Calculated properties

an m-ZrO₂ (010) slab in vacuum (P21/c, 6 cation layers) (substitutional NH on O sites, 2 per side per 27 Å² cell) was studied in r2SCAN+rVV10 (remark: not checked against measurements), where its magnitude of the cation off-centring relative to the anions, parallel to the surface, at the centre of the film equals 0.034 angstrom and its abs. OOP polar displacement, cations vs. anions, film center equals 0.000 angstrom.

Within r2SCAN+rVV10, an unsupported (110) nanosheet comprising 8 cationic layers of t-Hf₀.₅Zr₀.₅O₂ (P42/nmc) (indexed with a = 3.6 Å, b = 3.6 Å, c = 5.2 Å, alternating Hf/Zr layers, no adsorbates) (remark: not checked against measurements; it may have no barrier to the lower form; only metastable) is found to have a magnitude of the cation off-centring relative to the anions, parallel to the surface, at the centre of the film of 0.079 angstrom and an abs. OOP polar displacement, cations vs. anions, film center of 0.000 angstrom.